When a (100)-oriented surface of tetragonal ordered Hf0.5Ti0.5O2 (I-4m2, #119) (7.8 Å thick) is calculated with PBE, the valence band maximum below the vacuum level is 6.86 eV.
We ran WC on a (110)-oriented surface of cubic BYNO (Fm-3m, #225) (8.9 Å thick) and found that its valence band maximum below the vacuum level is 5.09 eV.
When a (010)-oriented surface of orthorhombic MgZn2O3 (Imm2, #44) (9.8 Å thick) is calculated with r²SCAN, the valence band maximum below the vacuum level is 6.27 eV.
We ran PBEsol+D3(BJ) on a (11-20)-oriented surface of wurtzite aluminum phosphide (15.5 Å thick) and found that its valence band maximum below the vacuum level is 5.70 eV.
We ran PBE+D3(BJ) on a 2D sheet of monoclinic ordered W0.5Mo0.5Se2 (C2/m, #12) (3 monolayers) and found that its valence band maximum below the vacuum level is 4.91 eV.
We ran r²SCAN+D3(BJ) on a 2D sheet of rhombohedral BiSbSeTe2 (R3m, #160) (number of layers: 1) (remark: doubtful) and found that its valence band maximum below the vacuum level is 5.33 eV.
When a (010)-oriented surface of monoclinic Ge3SSeTe (Cm, #8) (4.0 Å thick) is calculated with LDA, the valence band maximum below the vacuum level is 5.12 eV.
We ran PBE+D4 on a (100)-oriented surface of monoclinic ordered Cs0.5Rb0.5GaS2 (C2, #5) (17.7 Å thick) and found that its valence band maximum below the vacuum level is 4.84 eV.
We ran HSE06@PBE on the (010) surface of Na3PN2O6 (Imm2) (10.5 Å film) and found that its valence band maximum below the vacuum level is 6.51 eV.
When a 2D sheet of Sc6Se3TeS5 is calculated with HSE03 (remark: doubtful), the valence band maximum below the vacuum level is 6.64 eV.
When neutral V_{Ge} in a sheet of GeSb2Se2Te2 (28 atoms per supercell) is calculated with PBE (remark: doubtful), the valence band maximum below the vacuum level is 5.69 eV.
When the (0001) surface of α-quartz GeO2 (P3221) (9.4 Å film) is calculated with PBEsol, the valence band maximum below the vacuum level is 7.96 eV.
We ran PW91 on the (010) surface of RbC2N3 (Pbcm) (9.8 Å film) and found that its valence band maximum below the vacuum level is 6.23 eV.
We ran r²SCAN on a (11-20)-oriented surface of hexagonal KCaCO3F (P-6m2, #187) (10.3 Å thick) and found that its valence band maximum below the vacuum level is 6.02 eV.
When a (11-20)-oriented surface of trigonal ordered Cd0.5Hg0.5S0.5Te0.5 (P3m1, #156) (8.7 Å thick) is calculated with PBEsol, the valence band maximum below the vacuum level is 5.48 eV.
We ran PBEsol on a (100)-cut slab of zinc oxide (thickness: approx. 11 Å) and found that its valence band maximum below the vacuum level is 5.69 eV.